Simulation summary

crystal  symmetry  system  theory  remark  result
ordered In0.625Al0.375N  Pm, No. 6  In(Al)⁰ (site 2 of 2), 32-atom supercell, referenced to the pure elements  r2SCAN+D4  doubtful: it includes the strain energy of another functional's geometry  formation energy 3.35 eV
Ge9C  Cm, No. 8  Ge(i)⁰, 30-atom simulation cell, Ge-rich chemical potentials  DFT-LDA  doubtful: it includes the strain energy of another functional's geometry  formation energy 1.41 eV
HfPtSi  P2_1/m, No. 11  (010) slab, 7.8 Å slab  HSE  -  work function 4.56 eV
ordered CaAs1.75P0.25  Cm, No. 8  -  r²SCAN  -  shear modulus (Hill average) 32.52 GPa; Young's modulus (Hill average) 80.57 GPa; energy of mixing from CaAs2 and CaP2 in the P21/m structure 5.926 meV/atom; Poisson's ratio (Hill average) 0.239; longitudinal speed of sound in a polycrystal 4.665 km/s; transverse speed of sound in a polycrystal 2.732 km/s
Pt2Al3  P-3m1, No. 164  (11-20) slab, 6.3 Å slab  r²SCAN  -  work function 4.76 eV
Hf2Mn3Ge  P6_3/mmc, No. 194  -  HISS  -  magnetic moment 1.37 μB/atom
ordered CaAuP0.5Sb0.5  P3m1, No. 156  -  vdW-DF3-opt2  -  density of states within about 0.2 eV of the Fermi level 0.111 states/eV per atom
Zr2Ge  I4/mcm, No. 140  -  GGA-PBEsol  without LO-TO splitting  highest zone-center phonon 269 cm-1
Mo2CrIr5  Amm2, No. 38  -  r²SCAN  -  density of states within about 0.4 eV of the Fermi level 0.655 states/eV per atom
Co2NiCu  I-4m2, No. 119  -  GGA-PBEsol  -  magnetic moment 0.96 μB/atom
BaCo2F6  P-31m, No. 162  (11-20) slab, 5.3 Å slab  GGA-PBEsol  -  largest spin moment on one atom 2.503 μB
Na2LiAu3  P63/mmc  Ag substituting for Na, 1 in 12  r²SCAN  -  density of states within about 0.4 eV of the Fermi level 0.240 states/eV per atom
GdNi4Si  Cmmm, No. 65  -  PBEsol+DMFT  -  largest lasting moment of a d shell in the paramagnet 0.066 μB; largest instantaneous moment of a d shell 1.008 μB; mass enhancement of the quasiparticles 1.286
ordered InP0.5As0.25Sb0.25  P3m1, No. 156  (11-20) slab, 8.6 Å slab  r2SCAN+SOC  doubtful: it includes the strain energy of another functional's geometry  surface energy 0.45 J/m2
SrCdSbBr  R-3m, No. 166  Se(Sb), substituted fraction x = 1/8  rev-vdW-DF2  doubtful: the moment doesn't fit the electron count, so bands are partly filled on this k-mesh  net spin moment of the cell 0.592 μB; largest spin moment on one atom 0.035 μB
MgLa2Co2  Immm, No. 71  -  GGA-PBEsol  -  volume 21.0 Å³/atom